We ran r2SCAN meta-GGA on a (110) surface slab of IrMnCrSi (about 8 Å thick, with Ti for the outermost Cr) (remark: doubtful) and found that its work function Φ is 4.21 eV.
We ran rev-vdW-DF2 on a 2D slab of HfNAt (#59) (2 layers) (remark: doubtful) and found that its hole effective mass m_h* harmonically averaged over directions is 0.504 m₀.
When AgCu3Pt8 (#115) is calculated with r2SCAN meta-GGA, the computed bandgap is 0.00 eV.
We ran HSE06 hybrid DFT on Sc substituting for Hf in HfNbZn2 (P4/mmm) (1 in 8) and found that its N(E) within ~0.4 eV of E_F is 0.440 states/eV per atom.
When Ni9LuYMg (#160) is calculated with SevenNet-0 (machine-learned potential), the elastic stiffness coefficient c44 is 47.82 GPa, the highest phonon frequency at q = 0 for the cell used in the calculation is 313.3 cm^-1, the energy of mixing ΔE_mix (reference states: MgY2Ni9 and MgLu2Ni9, both in space group R3m) is -5.512 meV/atom, the Poisson's ratio (Voigt–Reuss–Hill average) is 0.336, the longitudinal acoustic velocity (polycrystalline average) is 5.032 km s⁻¹ and the transverse acoustic velocity v_T in polycrystalline form is 2.503 km s⁻¹.
When the (100) surface of Cd4AsSe2I (I-42m) (9.3 Å film) is calculated with DFT-LDA (remark: doubtful: it includes the strain energy of another functional's geometry), the specific surface energy is 0.46 J/m^2.
We ran HSE06 hybrid DFT on SnCdK2S4 (#82) and found that its average volume per atom is 29.6 Å³/atom.
We ran MN15-L on InAgMg2Ba (#107) and found that its N(E) within ~0.4 eV of E_F is 0.744 states/eV per atom.
We ran GGA-PBEsol on MgLa2FeSe5S (P1) and found that its heat of formation is -1.24 eV atom⁻¹.
We ran HSEsol on WFe5Si4(110) (#123) (5.8 Å film) and found that its work function Φ is 4.85 eV.
When beta-mercury tetraborate is calculated with WC, the computed largest E_g near the Fermi energy is 4.095 eV and the computed ε(lowest unoccupied) − ε(highest occupied) is 2.084 eV.
When a Cr substitutional on Ru (Cr_Ru) in RuNiLaBaO6 (#82) (1 in 4) is calculated with BEEF-vdW, the total spin moment per cell is 17.99 μB and the maximum site-projected spin moment is 1.950 μB.